We ran r²SCAN on SrNiIn (Pnma) and found that its formation energy is -0.25 eV atom⁻¹.
When VMnB2 (Amm2) is calculated with r²SCAN, the elastic constant C44 is 198 GPa, the elastic constant C55 is 204 GPa and the elastic constant C66 is 248 GPa.
When Ta3SiN (Cmcm) is calculated with r²SCAN, the L* is 77, the CIELAB red-green coordinate a* is 3, the color parameter b* is 0.00 and the C* is 3.
We ran r2SCAN+U on CoSi(BO3)2 (R-3) and found that its EFG V_zz (B) is 2.91 ×10²¹ V/m², its EFG asymmetry parameter η at the B site is 0.00, its size of the B NMR quadrupolar coupling C_Q is 2.86 MHz, its highest zero-field quadrupole resonance frequency of the B nuclei is 1.43 MHz, its EFG V_zz (O) is -8.83 ×10²¹ V/m² and its EFG asymmetry parameter η at the O site is 0.71.
We ran r²SCAN on Zr5Ir2Bi2 (Cmce) and found that its average interband ε₂ between 800 and 2500 nm is 31.
We ran r2SCAN shifted to the HSE06 gap on Tl2HgPdF6 (Fm-3m) and found that its refractive index n (λ → ∞) is 1.97, its optical permittivity ε_opt is 3.87, its index of refraction at 589 nm is 2.09, its direct absorption onset at α = 1 μm⁻¹ is 2.65 eV, its calculated onset–gap separation (E_onset − E_gap) is 0.46 eV and its direct absorption onset at α = 10 μm⁻¹ is 3.06 eV.
When YNb4S8 (P63/mmc) is calculated with r²SCAN, the Fermi-level density of states is 0.31 per eV per atom.
We ran r2SCAN+rVV10 on CsMg4SbAs2 (P4/mmm) and found that its m_h* (ab plane) is 1.8 m_e and its hole eff. mass (c direction) is 0.91 m_e.
We ran r2SCAN+rVV10 on Ca4SbNSe (Cmcm) and found that its closest Ca–N contact distance is 2.35 Å, its closest Ca–Sb contact distance is 3.08 Å and its closest Ca–Se contact distance is 3.11 Å.
When Ni2SnTe2 (P63/mmc) is calculated with r2SCAN+rVV10, the EFG V_zz (Ni) is -1.80 ×10²¹ V/m², the EFG asymmetry parameter η at the Ni site is 0.00, the size of the Ni NMR quadrupolar coupling C_Q is 7.06 MHz, the highest zero-field quadrupole resonance frequency of the Ni nuclei is 3.53 MHz, the EFG V_zz (Sn) is 14.5 ×10²¹ V/m² and the EFG asymmetry parameter η at the Sn site is 0.00.
We ran r2SCAN+rVV10 on La4SiAs2Se (P2/m) and found that its cell volume per atom is 29.4 Å^3/atom.
When TiW (Amm2) is calculated with r²SCAN, the optical reflectivity R at 450 nm is 49 %, the optical reflectivity R at 550 nm is 50 %, the optical reflectivity R at 633 nm is 55 % and the optical reflectivity R at 650 nm is 57 %.